DFT results

[HSE06 ΔSCF on r²SCAN+rVV10 geometries] α-cristobalite SiO2(101) slab with single (Q3) silanols at a coverage of 4.9 nm⁻², Si atom (in a molecule with no bond to the surface; bonded to 4 O) of intact adsorbed Si(OEt)4, coverage 0.61 per nm² (remark: not checked against measurements): core-level Si 2p3/2 binding-energy shift (relative to Si bonded to 4 O in gaseous Si(OEt)4) = 0.88 eV